Calculated properties

According to r²SCAN, Ca₂AuCuP₂ (space group No. 187) has a lattice constant a of 4.150 Å, a lattice constant c of 7.920 Å, a density of 5.659 g/cm³, a mean distance to the nearest neighbour of 2.626 Å, a shortest distance from P to its first shell of neighbours of 2.396 Å and a longest distance from P to its first shell of neighbours of 2.396 Å.
According to r²SCAN+D3(BJ), ordered SnS₁.₅Se₀.₅ (space group No. 2) has a lattice constant a of 6.489 Å, a lattice constant b of 7.398 Å, a lattice constant c of 7.399 Å, a density of 4.723 g/cm³, a mean distance to the nearest neighbour of 2.591 Å and a mean distance from Se to its 3 nearest neighbours of 2.684 Å.
As measured, TlBiS2 (R-3m) has a = 4.15 Å (rhombohedral, hexagonal axes). According to r²SCAN, TlBiS₂ (space group No. 166) has a lattice constant a of 4.121 Å, a lattice constant c of 22.27 Å, a density of 7.261 g/cm³, a mean distance to the nearest neighbour of 2.937 Å and a mean distance from Tl to its 6 nearest neighbours of 3.205 Å.
As measured, unstrained ZnO (zincite, P63mc) has a density of 5.68 g/cm³ (specific gravity). At the r²SCAN level, ZnO (space group No. 160) (+3% axial strain in the [0001] direction) shows a lattice constant a of 3.206 Å, a lattice constant c of 24.29 Å, a density of 5.626 g/cm³, a mean distance to the nearest neighbour of 1.982 Å, a shortest distance from Zn to its first shell of neighbours of 1.981 Å and a longest distance from Zn to its first shell of neighbours of 1.993 Å.
At the r²SCAN level, TaRh₂B₄ (space group No. 71) (+0.75% axial strain in the [001] direction) shows a lattice constant a of 3.123 Å, a lattice constant b of 3.269 Å, a lattice constant c of 13.01 Å, a density of 10.75 g/cm³, a mean distance to the nearest neighbour of 2.025 Å and a shortest distance from B to its first shell of neighbours of 1.819 Å.
At the r²SCAN level, CsNa₂CuO₂ (space group No. 139) shows a lattice constant a of 4.607 Å, a lattice constant c of 9.975 Å, a density of 4.305 g/cm³ and a mean distance to the nearest neighbour of 2.232 Å.
According to r²SCAN, K₂CaSnO₄ (space group No. 10) has a lattice constant a of 5.836 Å, a lattice constant b of 3.333 Å, a lattice constant c of 6.429 Å, a density of 4.195 g/cm³, a mean distance to the nearest neighbour of 2.286 Å and a β of the conventional cell of 107.7 °.
According to r²SCAN, Pb2GeSiO8 (space group C2/m) has a lattice constant a of 9.278 Å, a lattice constant b of 6.153 Å, a lattice constant c of 4.682 Å, a density of 7.992 g/cm³, a mean distance to the nearest neighbour of 1.872 Å and a β of the conventional cell of 91.28 °.
According to r²SCAN, ordered GaP₀.₈Sb₀.₂ (space group No. 160) (pressure: 6 GPa) has a lattice constant a of 3.860 Å, a lattice constant c of 47.48 Å, a density of 4.831 g/cm³, a mean distance to the nearest neighbour of 2.332 Å, a shortest distance from P to its first shell of neighbours of 2.292 Å and a longest distance from P to its first shell of neighbours of 2.345 Å.
According to r²SCAN, Si₃Ge₂Sn (space group No. 119) (-3.6% axial strain in the [001] direction) has a lattice constant a of 4.062 Å, a lattice constant c of 16.53 Å, a density of 4.241 g/cm³, a mean distance to the nearest neighbour of 2.426 Å, a shortest distance from Sn to its first shell of neighbours of 2.572 Å and a longest distance from Sn to its first shell of neighbours of 2.572 Å.
At the r²SCAN level, Li₂AgBiBr₆ (space group No. 146) (+3% (0001) biaxial strain) shows a lattice constant a of 7.246 Å, a lattice constant c of 18.77 Å, a density of 4.728 g/cm³, a mean distance to the nearest neighbour of 2.770 Å, a shortest distance from Li to its first shell of neighbours of 2.687 Å and a longest distance from Li to its first shell of neighbours of 3.011 Å.
When TaNbWMo (bcc, Im-3m) is measured, the density is 13.7 g/cm³. According to r²SCAN, TaNbWMo (space group No. 216) has a lattice constant a of 6.445 Å, a density of 13.74 g/cm³ and a mean distance to the nearest neighbour of 2.791 Å.
At the r²SCAN level, LaRh₂Si₂N (space group No. 139) shows a lattice constant a of 4.027 Å, a lattice constant c of 11.73 Å, a density of 7.244 g/cm³, a mean distance to the nearest neighbour of 2.121 Å, a shortest distance from La to its first shell of neighbours of 2.848 Å and a longest distance from La to its first shell of neighbours of 2.848 Å.
At the r²SCAN level, Al₂In₂N₂PAs (space group No. 25) shows a lattice constant a of 3.826 Å, a lattice constant b of 7.097 Å, a lattice constant c of 5.233 Å, a density of 4.880 g/cm³, a mean distance to the nearest neighbour of 2.143 Å and a shortest distance from Al to its first shell of neighbours of 1.977 Å.
At the r²SCAN level, Cs₂GeF₂Cl₄ (space group No. 139) (+2% (001) biaxial strain) shows a lattice constant a of 7.196 Å, a lattice constant c of 10.13 Å, a density of 3.281 g/cm³, a mean distance to the nearest neighbour of 2.427 Å, a shortest distance from Ge to its first shell of neighbours of 1.795 Å and a longest distance from Ge to its first shell of neighbours of 1.795 Å.
According to r²SCAN, ScSH (space group No. 187) has a lattice constant a of 3.500 Å, a lattice constant c of 3.523 Å, a density of 3.467 g/cm³ and a mean distance to the nearest neighbour of 2.241 Å.